Computed values

compound & symmetry & system & functional & heat of solution of ruthenium on the silicon sublattice [eV] & ΔH_sol(Ru on Si site) at saturation [eV] & relaxation volume of Ru on the Si site [Å³] \\
\hline
Hf4SiC2 & Cmcm & dilute Ru solute & r2SCAN & 0.24 & 1.45 & 2.1 \\